Calculated properties

Task: estimate the PBEsol result for Sr₂Ag₆Sn (space group P3̄m1, trigonal).
Answer: E_form -0.24 eV/atom

Q: What does HSE06 give for Sr4PdAu3Zn4 (space group Pm)?
A: The E_form is -0.56 eV/atom.

Task: estimate the r2SCAN result for cobalt(II) pyrophosphate (space group C2/m, monoclinic).
Answer: E_form -1.98 eV/atom

Task: estimate the BEEF-vdW result for a sheet of Sn2Se3Te (space group Pmn21) (1 layer).
Answer: E_form -0.20 eV/atom

Q: What does HSE06 give for Y₄SnSbSeS (space group P2/m, monoclinic)?
A: The E_form is -1.60 eV/atom.

Task: estimate the PBEsol result for SrSnZnSb₂ (space group Cmc2₁, orthorhombic) (remark: doubtful: it relaxed to a cell whose proportions differ from the given one's by over 8%).
Answer: E_form -0.41 eV/atom

Q: What does PET-OMat-S (machine-learned potential) give for KRbReBr₆ (space group F4̄3m, cubic) (remark: not the ground state)?
A: The E_form is -1.14 eV/atom.

Task: estimate the SG4 result for La₃Pd₂CuIn₃ (space group P6̄2m, hexagonal) (remark: doubtful: it includes the strain energy of another functional's geometry).
Answer: E_form -0.68 eV/atom

Q: What does PBEsol give for Ba₆Zn₃InGe₄ (space group C2, monoclinic)?
A: The E_form is -0.48 eV/atom.

Task: estimate the HSE06 result for Cu8Al (space group I4/mmm) (remark: doubtful: it includes the strain energy of another functional's geometry).
Answer: E_form -0.08 eV/atom

Q: What does PBEsol give for ErCoSi₂ (space group Cmcm, orthorhombic)?
A: The E_form is -0.81 eV/atom.

Task: estimate the PBEsol result for Sc₃Ga₄AlAs₈ (space group Pm, monoclinic).
Answer: E_form -0.45 eV/atom

Task: estimate the MACE-MPA-0 (machine-learned potential) result for Rh₄Pt₅Zn (space group P4/mmm, tetragonal).
Answer: E_form -0.12 eV/atom

Task: estimate the PBEsol result for Au₃Ag₂In₂ (space group C2/m, monoclinic).
Answer: E_form -0.09 eV/atom

Q: What does PET-MAD-S 1.6 (machine-learned potential) give for BaSrBiAt (space group R3m, rhombohedral)?
A: The E_form is -1.48 eV/atom.

Q: What does HSE06 give for Hf2RuPdBi2 (space group I-42d) (remark: doubtful: it includes the strain energy of another functional's geometry)?
A: The E_form is -0.64 eV/atom.